- Pt$_3$NiO$_8$ (R-3m), ultrathin sheet, 1 layer: vdW-DF2 harmonic mean of the directional hole effective masses 4.192 mₑ
- InAlTe$_3$ (Cc): N12-SX (remark: doubtful) harmonic mean of the directional hole effective masses 0.467 mₑ
- AuGaBrI3 (P1), sheet, 1 layer: r2SCAN+D3(BJ) harmonic mean of the directional hole effective masses 1.372 mₑ
- YFeF$_6$ (C2/m): LDA (remark: doubtful) harmonic mean of the directional hole effective masses 4.003 mₑ
- CrCl$_2$I (Cmcm): rVV10 (remark: not the ground state; doubtful) harmonic mean of the directional hole effective masses 2.934 mₑ
- Be$_2$Sn$_2$PAs$_3$ (C2): HLE17 harmonic mean of the directional hole effective masses 0.212 mₑ
- Mg$_2$CdZn$_2$S$_5$ (I-4m2): r2SCAN harmonic mean of the directional hole effective masses 0.590 mₑ
- Fr$_2$PdH$_6$ (Fm-3m): r2SCAN harmonic mean of the directional hole effective masses 1.772 mₑ
- CaPb$_2$O$_5$ (P-1): PBEsol (remark: doubtful) harmonic mean of the directional hole effective masses 1.919 mₑ
- Al$_2$InSi$_3$C$_3$N$_3$ (P31m): PBEsol (remark: doubtful) harmonic mean of the directional hole effective masses 0.750 mₑ
- MgV$_2$O$_6$ (magnesium metavanadate) (C2/m): r2SCAN harmonic mean of the directional hole effective masses 3.711 mₑ, isotropic Poisson ratio (VRH) 0.246, longitudinal acoustic velocity (polycrystalline average) 5.014 km/s, polycrystalline transverse sound velocity 2.909 km/s, Θ$_D$ (elastic) 409.4 K
- ordered Hf$_{0.25}$Zr$_{0.75}$S$_2$ (P2/m), ultrathin sheet, 1 layer: GLLB-SC harmonic mean of the directional hole effective masses 0.317 mₑ
- Cd5S2Te3 (Imm2): r2SCAN+SOC harmonic mean of the directional hole effective masses 0.213 mₑ
- HfSn$_2$SiO$_8$ (Immm): LDA harmonic mean of the directional hole effective masses 1.610 mₑ
- SrLa$_2$SnO$_6$ (P2$_1$/c): PBEsol (remark: doubtful) harmonic mean of the directional hole effective masses 1.756 mₑ
- Sr2SiO4 (Fddd): r2SCAN (remark: doubtful) harmonic mean of the directional hole effective masses 2.214 mₑ
- Al$_6$As$_5$P (Cm): PBEsol harmonic mean of the directional hole effective masses 0.251 mₑ, Hill shear modulus 40.40 GPa, isotropic Young's modulus in the Voigt–Reuss–Hill (VRH) scheme 102.7 GPa, maximum zone-centre phonon frequency ω$_{max}$ of the modelled cell 406.0 cm⁻¹, alloy formation enthalpy from the F-43m parent compounds AlAs and AlP 2.542 meV atom⁻¹, isotropic Poisson ratio (VRH) 0.271
- RbZnP (P63/mmc): optPBE-vdW harmonic mean of the directional hole effective masses 0.167 mₑ
- YCuOSe (P4/nmm): mBEEF harmonic mean of the directional hole effective masses 0.718 mₑ
- CrSeI (P2$_1$/m), ultrathin sheet, 1 layer: HSE12s harmonic mean of the directional hole effective masses 0.519 mₑ, max. atomic spin moment m$_s$ 3.264 μB
- MgPb$_2$Sn$_2$Se$_5$ (Imm2): BLYP (remark: doubtful: the gap is so narrow that the bands may be inverted) harmonic mean of the directional hole effective masses 0.209 mₑ
- Mg$_2$Si$_3$O$_8$ (C2/m): optB88-vdW harmonic mean of the directional hole effective masses 3.043 mₑ
- SiSbTe3 (R-3): r2SCAN+D3(BJ) harmonic mean of the directional hole effective masses 0.687 mₑ
- BaLaCuS3 (P21/m): r2SCAN (remark: doubtful) harmonic mean of the directional hole effective masses 1.644 mₑ